Computed values

Na$_{2}$GeN$_{2}$ (C2/m, no. 12) | GGA-PBEsol | mean electron mass 0.28 electron masses
silver gallium selenide (Ibam, no. 72) | v2-sregTM (remark: doubtful) | mean electron mass 0.19 electron masses
Cs$_{2}$InCl$_{5}$ (P4/mmm, no. 123), under uniaxial strain of -1% in the [100] direction | r²SCAN | mean electron mass 0.65 electron masses
AgCNTe (Pnnm) | r²SCAN | mean electron mass 0.51 electron masses
carbon diselenide (Pa$\bar{3}$, no. 205), at 1.5 GPa | HSEsol | mean electron mass 1.33 electron masses
tin monoxide (I4/m, no. 87), +1.2% (100) biaxial strain | rev-vdW-DF2 (remark: doubtful) | mean electron mass 0.69 electron masses
RbKSrCr$_{2}$O$_{8}$ (R3m, no. 160), +4.5% biaxial (0001) strain at constant perpendicular cell length | HSE | mean electron mass 2.74 electron masses
Sr$_{3}$NiO$_{4}$ (R$\bar{3}$c, no. 167) | GGA-PBEsol | mean electron mass 2.82 electron masses